DFT results

Neutral antisite aluminum on the vanadium sublattice (site 1 of 2) in AlV4MgC2 (P-6m2) (relative to the pure elements, supercell of 32 atoms) was studied in DFT (LDA) (remark: doubtful: it includes the strain energy of another functional's geometry), where its defect formation energy equals 1.52 eV.

Within MACE-MPA-0 (machine-learned potential), Ni3Cr3Ca2SrP6 (F222) is found to have an average volume per atom of 16.6 Å³/atom.

Ga4PtRu3 (R-3m) was studied in DFT-HSE06, where its average DOS within approximately ±0.2 eV of the Fermi level equals 0.193 states/eV per atom.

Sulfur at the tellurium position (site 3 of 3) in Zr5Te6 (P-3m1) (sublattice concentration 1/18) was studied in OFR2, where its average DOS within approximately ±0.4 eV of the Fermi level equals 0.597 states/eV per atom.

Phosphorus at the antimony position (4-fold site) in ordered BaCu2As0.5Sb1.5 (C222) (sublattice concentration 1/9) was studied in PET-OMat-S (machine-learned potential), where its substitutional energy equals -0.10 eV.

Within optB86b-vdW, Zn3Pt (Pmmn) is found to have an average DOS within approximately ±0.2 eV of the Fermi level of 0.285 states/eV per atom.

Within DFT-r2SCAN, indium at the molybdenum position in MoP2 (Cmc2_1) (doped with 8.33% indium) is found to have a cell length a of 3.205 Å, a b lattice parameter of 11.27 Å, a c of 5.027 Å, an avg. dopant–NN distance (7 neighbors) of 2.676 Å and a ΔV/V (per-atom volumes) of 2.508 %.

Within TM, the (100) surface plane of CoRhSrAs2 (I-4m2) (slab thickness = 3.9 Å) (remark: doubtful: it includes the strain energy of another functional's geometry) is found to have a specific surface energy of 1.22 J m-2.

Within DFT (LDA), bromine at the antimony position in wurtzite InSb (P6_3mc) (sublattice concentration 1/24) is found to have a calculated gap between the highest occupied and lowest unoccupied levels of 0.000 eV.

Within DFT-HSE06, ordered MgGeP0.5As1.5 (C2) is found to have a B0 of 64 GPa.

Within DFT-PBEsol, neutral antisite gold on the tellurium sublattice in AlAgAu2Te4 (I-42m) (supercell of 32 atoms) is found to have an average DOS within approximately ±0.4 eV of the Fermi level of 0.504 states/eV per atom.

Within DFT (LDA), the (11-20) surface of TiMo3Ga2C2 (P3m1) (4.5 Å film) is found to have an average DOS within approximately ±0.2 eV of the Fermi level of 0.749 states/eV per atom.

Within DFT-HSE06, the (100) surface plane of LaO2 (Immm) (slab thickness = 11.1 Å) is found to have a specific surface energy of 1.16 J m-2.

Within DFT-r2SCAN, the (010) surface plane of Rh2B (Pnma) (slab thickness = 7.5 Å) is found to have a mean nearest-neighbor separation of 2.066 Å, a distance between the top and bottom atomic planes of the slab of 6.151 Å and a shortest interatomic distance of 1.998 Å.

Within DFT-r2SCAN, Te substituting for P in Cu3PSe4 (Pmn21) (1 in 4) is found to have a cell length a of 7.777 Å, a b lattice parameter of 6.732 Å, a c of 6.442 Å, an avg. dopant–NN distance (4 neighbors) of 2.670 Å and a ΔV/V (per-atom volumes) of 3.323 %.

Gold at the palladium position (site 2 of 2) in D022 Pd3Ta (sublattice concentration 1/27) was studied in DFT (LDA), where its average DOS within approximately ±0.4 eV of the Fermi level equals 0.415 states/eV per atom.